Calculated properties

Crystal, Space group, System, Method, Remark, Result
Ga₂AgRh₂, P4/mbm, -, PET-MAD-S 1.6 (machine-learned potential), without LO-TO splitting, maximum zone-center phonon frequency (no LO-TO splitting) 269 1/cm
Cd₆Se₅Te, Pmm2, "neutral Te interstitial, supercell size: 24 atoms", optB88-vdW, -, computed HOMO-LUMO gap 0.000 eV
MgPt2Si2, C2/m, "neutral Pt-on-Mg antisite, 30-atom cell, from the pure elements", r²SCAN+SOC, doubtful: it includes the strain energy of another functional's geometry, formation energy E_f 1.4 eV
GaZn₂Ti₃(110) surface, P4/mmm, 5.9 Å thick layer, DFT (LDA), -, workfunction 3.7 eV